Computed values

crystal	symmetry	case	theory	remark	result
reaction Cu(hfac)2(g) + 4 H2O(g) → Cu(s) + Hhfac(g) + 3 CO2(g) + C2H2(g) + 6 HF(g)	-	Hhfac: hexafluoroacetylacetone (enol), hfac: hexafluoroacetylacetonate	rev-vdW-DF2	this method missed its lab check, putting depositions too far uphill	reaction energy (electronic) -0.35 eV; Δ_rG at 200 °C, p_i = 1 bar for every gas -5.06 eV; Δ_rG at 300 °C, p_i = 1 bar for every gas -5.95 eV; Δ_rG at 400 °C, p_i = 1 bar for every gas -6.86 eV
diamond-cubic Ge	Fd-3m	Sb on Ge's site next to a vacancy of Ge, net spin 1 μB at charge 0 and 2 μB at charge -1	HSE06	the spin is unsure; depends on the cell's size; from an extrapolated curve; such values missed their lab check	reorganization energy in charge state 0, from the optimized geometry of charge state -1 0.04 eV; S_HR in charge state 0, from the geometry of charge state -1 5.8
clean (0001) surface of cobalt	-	O atom (in ClMoO2; bonded to Mo, and to 2 Co of the surface) of the adsorbed product of the step MoO2Cl2 → MoO2Cl* + Cl*, surface coverage 1.19 nm⁻²	RPBE ΔSCF on r2SCAN+rVV10 geometries	not checked against measurements; the product may have lower forms	ΔBE(O 1s) vs. O bonded to Mo in MoO2Cl2(g) (adsorbate-free surface work function Φ added) -3.03 eV
uncovered (111) face of In2O3 in its bixbyite form	-	Cl atom (bonded to 2 In of the surface) of reacted HCl (split into Cl (on In) and H (on O)), surface coverage 0.56 nm⁻²	r2SCAN on r2SCAN+rVV10 geometries	other products may be lower	ground-state Bader charge of Cl -0.68 e; final-state Bader charge of Cl, including the core-hole charge 0.02 e; Bader electrons gained by the adsorbate upon core-hole creation (overestimates the charge transfer) 0.29
adsorbed tin cluster of 6 atoms on single-layer MoSe2	-	most stable cluster geometry obtained, surface reaction not included	r2SCAN+rVV10	this method missed its lab check	energy released per atom when isolated adatoms aggregate into the cluster (positive if exothermic) 1.68 eV; E_detach (one atom to an isolated adatom) 2.39 eV; binding energy per atom relative to free atoms (positive = bound) 2.79 eV; binding energy relative to separate adsorbed clusters of 4 and 2 atoms (positive if bound) 2.88 eV; binding energy relative to separate adsorbed clusters of 3 and 3 atoms (positive if bound) 3.18 eV
TS for the homogeneous vapor-phase exchange of ligands that converts Al(CH3)2Cl and SiH(CH3)3 into AlH(CH3)2 and SiCl(CH3)3	-	singlet pathway	ωB97X-D3(BJ)	-	breaking Al–Cl bond length 2.26 Å; MBO of the breaking Al–Cl bond 0.66; breaking Si–H bond length 1.75 Å; MBO of the breaking Si–H bond 0.43; distance between the Al and H atoms of the bond being made 1.66 Å; Mayer's bond order for the nascent aluminum-hydrogen bond 0.48
rutile TiO2	P42/mnm	Ni on Ti's site, charge -1, spin 1/2, about C2h symmetry, nucleus: Ti with 6 O at 1.86 to 2.01 Å, 3.53 Å from the atom with the most spin, mean of 4 alike	HSE06	hardly checked against measurements for such a metal	⁴⁷Ti isotropic hyperfine coupling constant 0.40 MHz; ⁴⁷Ti anisotropic hyperfine coupling b (A∥ = a + 2b) 0.29 MHz
O-deficient, Be-doped monoclinic Hf0.5Zr0.5O2 (P21/c), 3.12% of cation sites holding Be and 1.56% of O sites empty for charge neutrality	-	in-plane lattice fixed to the polar phase's (001) plane at 0% biaxial strain, most stable orientation of this phase, one Zr16Hf15BeO63 special quasirandom structure	LDA	not checked against measurements	energy difference from the polar Pca2_1 film, E − E_film(Pca2_1) -41.2 meV per formula unit
o-Hf0.5Zr0.5O2(100) on a-SiO2	-	Hf atom (bonded to 6 O at 1.96 to 2.81 Å and 1 H at 1.99 Å; bonded to the added H; 1.2 Å into the orthorhombic Hf0.5Zr0.5O2 from the interface) at an O vacancy with added 2 H (charge +2; 0.7 Å into the amorphous SiO2 from the interface) in a stack	r2SCAN ΔSCF on HSE06 geometries	atoms' shifts narrowly missed their lab check; one small model of the interface; the alloy is an ordered stand-in; includes a wider rearrangement of the stack; the frozen core made Hf's shifts 21% too large in test molecules	chemical shift of the Hf 4f line relative to its mean in defect-free orthorhombic Hf0.5Zr0.5O2 0.14 eV
(110) face of alpha-PdCl2	-	reaction Pd* + 2 Cl* + 2 CF3COOH(g) → Pd vacancy + Pd(CF3COO)2(g) + 2 HCl(g) at a top Pd atom (originally bonded to 4 Cl), 1.55 nm² supercell	HSE06-D3(BJ)//r2SCAN+rVV10	r2SCAN+rVV10 missed its lab check on which materials etch	overall reaction energy per atom removed 5.43 eV
C-doped Pca2₁ ZrO2 with C substituting on 3.12% of the anion sublattice and compensating O vacancies on 3.12% of O sites	-	Zr32C2O60 simulation cell under stress-free conditions, homogeneous 180° switching with the roles of the ferroelectric and spacer layers reversed	LDA	not checked against measurements	energy barrier to polarisation reversal, ΔE_b 49.4 meV per formula unit; energy difference between the reversed and initial states at fixed dopant positions 48.1 meV per formula unit; half the switched polarization along c 47.5 μC cm⁻²
the reaction AlH(CH3)2* → AlH(CH3)* + CH3* on Al/Cu-terminated η2-CuAl(001) (axes b < c < a)	-	-	rev-vdW-DF2	this method missed its lab check; no saddle was found on the path	E_a along the proposed path (from the adsorbed reactant) 0.20 eV; peak energy of the proposed reaction pathway with respect to the gaseous reactant -1.56 eV
the aqueous cleavage of the Si-O bond of Si(OH)3-OSiH3 (a cluster model of SiO2) by H3PO4	-	6 further explicit waters, etchant at 1 mol/L, an alternative to the lowest path found, associative path	LC-ωPBE-D3(BJ)/SMD//B3LYP-D4	this method missed its lab check	largest free energy barrier at 25 °C measured from the reactants or any preceding minimum 73.1 kJ mol⁻¹
cobalt aluminide	Pm-3m	Ar_{i}, Ar(g) → Ar at the minimum-energy site, neighbors: 2 Co, 4 Al	r²SCAN	not checked against measurements; run without spin, though r2SCAN would give the crystal moments; the small cell strains the interstitial, raising its energy	energy of solution ΔE_sol (ZPE not included) 14.11 eV; E_sol (with ZPE) 14.18 eV
tetragonal P42/nmc Hf0.5Zr0.5O2 with Mg and Ta substituting 3.12% and 6.25% of the cations, respectively	-	0 GPa, Zr15Hf14Ta2MgO64 quasirandom supercell, single configuration	r2SCAN+rVV10	this method missed its lab check; the tetragonal cell is distorted, and is tetragonal only on average	energy difference from the polar Pca2_1 phase, E − E(Pca2_1) 47.6 meV per formula unit
c-CH(O)CH2CH2CHCHCH2CH2CH/Pt(111)	-	-	RPBE//rev-vdW-DF2	the same calculation in rev-vdW-DF2 missed its lab check	formation energy relative to H2O(g), CH4(g) and H2(g) 10.89 eV